DFT results

[r²SCAN] BaCa2Cu2Ge2 [R-3m]: cell volume per atom = 24.6 Å3/atom
[r²SCAN] Rb3Mg2CdF9 [P-3m1]: conduction-band density-of-states effective mass = 0.62 m_e, N_c at 300 K = 1.2e+19 cm^-3, energy offset of the second conduction band from the first = 3.17 eV, m_h = 7.3 m_e, hole DOS effective mass = 15 m_e, effective density of states at the valence band edge at 300 K = 1.5e+21 cm^-3